First-principles data

NaAlSn₂F₈ (P1̄, no. 2) was studied in DFT (r2SCAN), where its m_e* equals 1.20 mₑ.

CdTe (P6₃/m, no. 176) was studied in r2SCAN+rVV10, where its m_e* equals 0.15 mₑ. Experimentally, CdTe (zincblende, F-43m) has an electron mass of 0.11 m_e (300 K).

C13H21BrMgO (P-1) was studied in r2SCAN+rVV10, where its m_e* equals 4.80 mₑ.

C10H24Br2GeP2 (C2/c) was studied in r2SCAN+rVV10, where its m_e* equals 4.10 mₑ.

Within r2SCAN+rVV10, NaAg₂SeCl₈ (P2/m, no. 10) is found to have a m_e* of 7.00 mₑ.

RaGa₂SiS₆ (P1, no. 1) was studied in DFT (r2SCAN), where its m_e* equals 0.52 mₑ.

KThBr₅ (Cmcm, no. 63) was studied in r2SCAN+rVV10, where its m_e* equals 33.00 mₑ.

Li₃Y₃HfS₈ (R3̄m, no. 166) was studied in DFT (r2SCAN), where its m_e* equals 0.60 mₑ.

C₁₃H₁₁Cl₂N₃O₃ (P2₁, no. 4) was studied in r2SCAN+rVV10, where its m_e* equals 8.10 mₑ.

C₂H₉AsN₄O₄S (P1̄, no. 2) was studied in r2SCAN+rVV10, where its m_e* equals 5.10 mₑ.

Within r2SCAN+U, Mn₂VSbO₆ (P2₁/c, no. 14) is found to have a m_e* of 11.00 mₑ.

Within r2SCAN+U, Li₃MgNi₃O₈ (P1, no. 1) is found to have a m_e* of 2.00 mₑ.

Sr₂PtTiO₆ (P2₁/c, no. 14) was studied in DFT (r2SCAN), where its m_e* equals 0.45 mₑ.

Within r2SCAN+rVV10, C₁₃H₁₃N₃O₅ (P1̄, no. 2) is found to have a m_e* of 44.00 mₑ.

CsCeCdS3 (Cmcm) was studied in r2SCAN+rVV10, where its m_e* equals 21.00 mₑ.

Within r2SCAN+rVV10, Cs₂BeBr₄ (P2₁/m, no. 11) is found to have a m_e* of 0.36 mₑ.